RPBE on r2SCAN+rVV10 geometries gives one K atom on a free-standing octahedral (1T) SnS2 monolayer missing one S atom from the upper face and a nearest S atom from the lower face (remark: not checked against measurements; the highest hop lies on one face, not in the crossing) a barrier to pass through the sheet from where it lands of 1.12 eV.
RPBE on rev-vdW-DF2 geometries gives Sn adatom on free-standing 1H-TaS2 monolayer with a Ta monovacancy (remark: not checked against measurements; a trap on the path costs more to leave; leaving the opening costs more) a barrier to pass through the sheet from where it lands of 0.62 eV.
RPBE on r2SCAN+rVV10 geometries gives free-standing monolayer h-BN with a four-atom hole (one N and its three neighbours) whose 6 rim atoms each carry one H, plus one adsorbed Al atom (remark: not checked against measurements) a barrier to pass through the sheet from where it lands of 1.13 eV.
r2SCAN+rVV10 predicts that one K atom on free-standing monolayer h-BN with a four-atom hole (one N and its three neighbours) whose 6 rim atoms are replaced by O (remark: not checked against measurements; leaving the opening costs more) has a barrier to pass through the sheet from where it lands of 0.17 eV.
RPBE on r2SCAN+rVV10 geometries gives an isolated In atom on unsupported graphene with a divacancy whose rim has 4 C sites occupied by O (remark: not checked against measurements) a barrier to pass through the sheet from where it lands of 2.90 eV.
HSE06+rVV10 on r2SCAN+rVV10 geometries predicts that one Ni atom on free-standing pristine monolayer 1T-ZrS2 (remark: not checked against measurements) has a barrier to pass through the sheet from where it lands of 2.49 eV.
r2SCAN+rVV10 gives one Y atom on free-standing pristine monolayer 1T-TiS2 (remark: not checked against measurements) a barrier to pass through the sheet from where it lands of 3.38 eV.
RPBE on r2SCAN+rVV10 geometries predicts that single Cs adatom on a free-standing pristine 1T-ZrS2 monolayer (remark: not checked against measurements; may not be converged) has a barrier to pass through the sheet from where it lands of 6.87 eV.
HSE06+rVV10 on r2SCAN+rVV10 geometries gives one Mo atom on free-standing pristine monolayer 1H-MoS2, at 4% biaxial tension (remark: not checked against measurements; may not be converged; a trap on the path costs more to leave; assumes that the spin changes freely) a barrier to pass through the sheet from where it lands of 0.10 eV.
r2SCAN+rVV10 predicts that Al adatom on freestanding 1H-MoS2 (monolayer) with one Mo atom substituted by Re (remark: not checked against measurements) has a barrier to pass through the sheet from where it lands of 2.67 eV.
r2SCAN+rVV10 gives single Zn atom on freestanding monolayer 1H-WS2 with one W and three adjacent S atoms removed from the upper face (remark: not checked against measurements; leaving the opening costs more) a barrier to pass through the sheet from where it lands (from above) of 0.17 eV and a barrier to pass through the sheet from where it lands (from below) of 0.09 eV.
r2SCAN+rVV10 gives single Rh atom on suspended single-layer 1T-PtSe2 with one V_Se in the top face (remark: not checked against measurements; from below, a trap on the path costs more to leave) a barrier to pass through the sheet from where it lands (from above) of 2.28 eV and a barrier to pass through the sheet from where it lands (from below) of 0.86 eV.
r2SCAN+rVV10 gives a lone F atom on a substrate-free monolayer of hexagonal BN with one vacant B site (remark: r2SCAN+rVV10 missed the one such barrier measured; only between two bound sites, not for getting free; leaving the opening costs more) a barrier to pass through the sheet from where it lands of 0.93 eV.
rev-vdW-DF2 on r2SCAN+rVV10 geometries gives K single atom on pristine 1H-phase MoTe2 monolayer, free-standing (remark: not checked against measurements) a barrier to pass through the sheet from where it lands of 5.37 eV.
rev-vdW-DF2 on r2SCAN+rVV10 geometries gives an Al adatom on suspended graphene containing a divacancy (DV) (remark: not checked against measurements; a trap on the path costs more to leave; leaving the opening costs more) a barrier to pass through the sheet from where it lands of 0.44 eV.
rev-vdW-DF2 on r2SCAN+rVV10 geometries predicts that a single Pt adatom on free-standing pristine monolayer 1H-MoS2 under 2% biaxial tensile strain (remark: not checked against measurements) has a barrier to pass through the sheet from where it lands of 3.25 eV.
HSE06+rVV10 on r2SCAN+rVV10 geometries gives one Bi atom on free-standing monolayer 1H-WSe2 with a vacancy of one W and three of its Se neighbours (cut from the upper face) (remark: not checked against measurements; leaving the opening costs more) a barrier to pass through the sheet from where it lands (from above) of 1.48 eV and a barrier to pass through the sheet from where it lands (from below) of 1.36 eV.
r2SCAN+rVV10 predicts that one Ag atom on free-standing monolayer 1H-WSe2 with one W vacancy (remark: not checked against measurements; leaving the opening costs more) has a barrier to pass through the sheet from where it lands (from above) of 0.04 eV and a barrier to pass through the sheet from where it lands (from below) of 0.04 eV.
r2SCAN+rVV10 predicts that one Au atom on a free-standing octahedral (1T) TiS2 monolayer missing one S atom from the upper face and a nearest S atom from the lower face (remark: not checked against measurements; the empty opening is metastable; leaving the opening costs more) has a barrier to pass through the sheet from where it lands of 1.41 eV.
r2SCAN+rVV10 predicts that a single Ru adatom on free-standing pristine monolayer 1H-WSe2 under 2% biaxial tensile strain (remark: not checked against measurements; a trap on the path costs more to leave) has a barrier to pass through the sheet from where it lands of 0.66 eV.
r2SCAN+rVV10 predicts that one Ir atom on free-standing pristine monolayer 1T-PtS2 (remark: not checked against measurements; a trap on the path costs more to leave) has a barrier to pass through the sheet from where it lands of 2.09 eV.
RPBE on r2SCAN+rVV10 geometries gives single indium adatom on suspended monolayer GaS without defects (remark: not checked against measurements) a barrier to pass through the sheet from where it lands of 3.60 eV.
rev-vdW-DF2 on r2SCAN+rVV10 geometries predicts that an Ru adatom on suspended graphene containing a divacancy (DV) (remark: not checked against measurements; leaving the opening costs more) has a barrier to pass through the sheet from where it lands of 1.44 eV.
HSE06+rVV10 on r2SCAN+rVV10 geometries gives a single Sc atom on free-standing graphene with a mono-H-terminated divacancy (4 rim atoms, one H each) (remark: not checked against measurements; leaving the opening costs more) a barrier to pass through the sheet from where it lands of 0.82 eV and a barrier to pass through the sheet from its deepest site of 1.07 eV.